At the transition-state theory on ωB97M-V//r²SCAN+rVV10 with a CCSD(T) cluster correction level, the etch step (*NH)3SiF + H2O(g) → (*NH)2SiF(OH) + *NH2 (H2O breaking the Si-N back bond; NH in place of three of the site's O neighbours) on α-cristobalite SiO2(101) with 4.9 single silanols per nm² (1.63 nm² cell) (remark: r2SCAN+rVV10 missed its lab check on barriers) shows a log10(rate/s⁻¹) per free site, from the gas at 1 Torr and 25 °C of -15.1, a log10(rate/s⁻¹) per free site, from the gas at 1 Torr and 250 °C of -8.0, a log10(rate/s⁻¹) per free site, from the gas at 1 Torr and 600 °C of -4.1, a log10 of the rate constant (s⁻¹) from the adsorbed state at 25 °C of -14.5, a log10 of the rate constant (s⁻¹) from the adsorbed state at 250 °C of -3.1 and a log10 of the rate constant (s⁻¹) from the adsorbed state at 600 °C of 2.9. At the transition-state theory on rev-vdW-DF2//r²SCAN+rVV10 level, the reaction Si-H* + Si2H6 → Si-SiH3* + SiH4 (ligand exchange on a hydrogen-ended surface) on H/Si(100)-(2×1) with one H at each end of every dimer (computational cell spanning 1.18 nm^2) (remark: not checked against measurements) shows a log10(r/s⁻¹) per free site from the gas at 1 Torr and 100 °C of -21.4, a log10(r/s⁻¹) per free site from the gas at 1 Torr and 200 °C of -16.5, a log10(r/s⁻¹) per free site from the gas at 1 Torr and 300 °C of -13.2, a log10(r/s⁻¹) per free site from the gas at 1 Torr and 400 °C of -10.9, a log10 of the rate constant (s⁻¹) for reaction from the adsorbed state at 100 °C of -15.3 and a log10 of the rate constant (s⁻¹) for reaction from the adsorbed state at 200 °C of -9.4. According to transition-state theory on RPBE//r²SCAN+rVV10, the etch step H2O2(g) → H2O (near the surface, with no covalent bond to it) + O (on its neighbour Si and a further Si), with the surface's Si-Si parted (the first reaction of H2O2 near the Ge-Si back bond of (*Si)2(*SiH)GeH) on (100)-(2×1) Si0.5Ge0.5 with one H on each dimer atom (at a site where one Si atom starts bonded to Si at 2.35, Ge at 2.38, Ge at 2.40, Ge at 2.41 Å, 1.22 nm² cell) (remark: r2SCAN+rVV10 missed its lab check on barriers; another bond may react more easily; one random arrangement of the alloy) has a log10(rate/s⁻¹) per free site, from the gas at 1 Torr and 25 °C of -12.0, a log10(rate/s⁻¹) per free site, from the gas at 1 Torr and 250 °C of -5.8 and a log10(rate/s⁻¹) per free site, from the gas at 1 Torr and 600 °C of -2.3.